Simulation summary

SnBa3O (Imma) by r2SCAN+rVV10 -> plasma frequency 0.47 eV, rms Fermi velocity 3.98 ×10⁵ m/s, resistivity times mean free path 940 ×10⁻¹⁶ Ω m², lowest plasma frequency 0.46 eV, highest plasma frequency 0.48 eV, resistivity times mean free path along best axis 913 ×10⁻¹⁶ Ω m²
Ga6Pt7Sc4 (Im-3m) by r²SCAN -> plasma frequency 2.92 eV, rms Fermi velocity 4.40 ×10⁵ m/s, resistivity times mean free path 26.3 ×10⁻¹⁶ Ω m²
ZrHfSi (Ima2) by r²SCAN -> plasma frequency 3.42 eV, rms Fermi velocity 4.48 ×10⁵ m/s, resistivity times mean free path 20.1 ×10⁻¹⁶ Ω m², lowest plasma frequency 2.75 eV, highest plasma frequency 4.46 eV, resistivity times mean free path along best axis 12.2 ×10⁻¹⁶ Ω m²
Cu2LaSb2O4Se2 (I4/mmm) by r2SCAN+rVV10 -> plasma frequency 1.97 eV, rms Fermi velocity 3.64 ×10⁵ m/s, resistivity times mean free path 47.6 ×10⁻¹⁶ Ω m², lowest plasma frequency 0.60 eV, highest plasma frequency 2.37 eV, resistivity times mean free path along best axis 33.0 ×10⁻¹⁶ Ω m²
Mg2Rh5B4 (Fmmm) by r²SCAN -> plasma frequency 3.67 eV, rms Fermi velocity 4.10 ×10⁵ m/s, resistivity times mean free path 17.0 ×10⁻¹⁶ Ω m², lowest plasma frequency 3.04 eV, highest plasma frequency 4.37 eV, resistivity times mean free path along best axis 13.2 ×10⁻¹⁶ Ω m²
RhNi2CoSc4 (R-3m) by r²SCAN -> plasma frequency 4.54 eV, rms Fermi velocity 4.32 ×10⁵ m/s, resistivity times mean free path 12.0 ×10⁻¹⁶ Ω m², lowest plasma frequency 4.53 eV, highest plasma frequency 4.54 eV, resistivity times mean free path along best axis 11.9 ×10⁻¹⁶ Ω m²
Sn2Au3Ag2 (P-1) by r²SCAN -> plasma frequency 5.87 eV, rms Fermi velocity 9.52 ×10⁵ m/s, resistivity times mean free path 14.3 ×10⁻¹⁶ Ω m², lowest plasma frequency 5.44 eV, highest plasma frequency 6.36 eV, resistivity times mean free path along best axis 12.2 ×10⁻¹⁶ Ω m²
PtNi12Co3 (P4/mmm) by r²SCAN -> plasma frequency 5.81 eV, rms Fermi velocity 3.66 ×10⁵ m/s, resistivity times mean free path 7.50 ×10⁻¹⁶ Ω m², lowest plasma frequency 5.76 eV, highest plasma frequency 5.83 eV, resistivity times mean free path along best axis 7.35 ×10⁻¹⁶ Ω m²
Nb2Ru (P-3m1) by r²SCAN -> plasma frequency 5.04 eV, rms Fermi velocity 6.03 ×10⁵ m/s, resistivity times mean free path 12.3 ×10⁻¹⁶ Ω m², lowest plasma frequency 4.81 eV, highest plasma frequency 5.46 eV, resistivity times mean free path along best axis 10.0 ×10⁻¹⁶ Ω m²
Cu2Ca3Si3 (Cmcm) by r²SCAN -> plasma frequency 3.16 eV, rms Fermi velocity 4.30 ×10⁵ m/s, resistivity times mean free path 22.8 ×10⁻¹⁶ Ω m², lowest plasma frequency 1.91 eV, highest plasma frequency 4.34 eV, resistivity times mean free path along best axis 13.8 ×10⁻¹⁶ Ω m²
Co2DyGe2 (I4/mmm) by r²SCAN -> plasma frequency 3.52 eV, rms Fermi velocity 3.91 ×10⁵ m/s, resistivity times mean free path 16.3 ×10⁻¹⁶ Ω m², lowest plasma frequency 3.15 eV, highest plasma frequency 4.16 eV, resistivity times mean free path along best axis 12.5 ×10⁻¹⁶ Ω m²
Pd4TiHf2P4 (Pm) by r²SCAN -> plasma frequency 0.87 eV, rms Fermi velocity 2.17 ×10⁵ m/s, resistivity times mean free path 157 ×10⁻¹⁶ Ω m², lowest plasma frequency 0.63 eV, highest plasma frequency 0.98 eV, resistivity times mean free path along best axis 109 ×10⁻¹⁶ Ω m²